First-principles data

Formula	Symmetry	Theory	Remark	Net moment [μB per atom]
marcasite-type ruthenium diarsenide	-	r2SCAN	-	0.00
tetragonal InPoTh	I4/mmm, No. 139	PBEsol	-	0.00
rhombohedral barium titanate	R3m, No. 160	r²SCAN+rVV10	-	0.00
cubic palladium diphosphide (PdP2)	Pa-3, No. 205	r2SCAN	-	0.00
CaYOF3	P4/nmm	r²SCAN+rVV10	-	0.00
hexagonal Ir2LaP	P6_222, No. 180	r2SCAN	-	0.00
LiBaPdGe	P21/m	PBE	-	0.00
orthorhombic B2SmTc2	Fddd, No. 70	r2SCAN	4f moments left out	0.20
β-As2BaZn2	-	r²SCAN+rVV10	-	0.00
orthorhombic AsFeNb	Pnma, No. 62	r²SCAN+rVV10	-	0.00
monoclinic O6TcV	C2, No. 5	r²SCAN+rVV10	-	0.00
rhombohedral aluminum antimonate (AlSbO4)	R32, No. 155	r²SCAN+rVV10	-	0.00
orthorhombic Al2C3Th2	Pnnm, No. 58	r²SCAN+rVV10	-	0.00
tetragonal yttrium orthovanadate (YVO4)	I4_1/amd, No. 141	r2SCAN	-	0.00
tetragonal As2KRh2	I4/mmm, No. 139	r²SCAN+rVV10	-	0.00
WAl12	Im-3	r2SCAN	-	0.00
orthorhombic silicon disulfide (SiS2)	Pmna, No. 53	r2SCAN	-	0.00
hexagonal GaNi	P6/mmm, No. 191	r2SCAN	-	0.00
monoclinic lithium metaarsenate (LiAsO3)	C2/c, No. 15	r²SCAN+rVV10	-	0.00
trigonal germanium selenide (GeSe)	P-3m1, No. 164	r²SCAN+D4	-	0.00
Ca3Be4Zn2As6	C2/c	r²SCAN+rVV10	-	0.00
tetragonal rhenium disilicide (ReSi2)	P4/mmm, No. 123	r2SCAN	-	0.00
Pb2Bi2Te5	P-3m1	r2SCAN	-	0.00
tetragonal As4Cs2Ni3Rh	P-4m2, No. 115	PBE	-	0.00